{"compound": "W-doped 2H-MoS2 (P63/mmc) with 4.17% of Mo sites substituted (7.7×10²⁰ cm⁻³)", "system": "layered bulk, neutral dopants in a periodic supercell, undoped r2SCAN+rVV10 lattice parameters, without SOC", "method": "TASK on r²SCAN+rVV10 geometries", "remark": "not checked against measurements", "energy of the conduction valley at K relative to the valley between Γ and K (undoped host) [eV]": -0.072, "change on doping in the energy of the conduction valley at K relative to the valley between Γ and K [eV]": -0.008}